Calculated properties

1. H-covered Cu(100) at a coverage of 11.8 H atoms/nm², starting from the clean surface, 1.01 nm² surface cell: r2SCAN+rVV10 (remark: from a provisional projection) mean H-Cu ICOHP for added H bonded to 3 Cu -1.35 eV, mean H-Cu bond order (ICOBI) for added H bonded to 3 Cu 0.18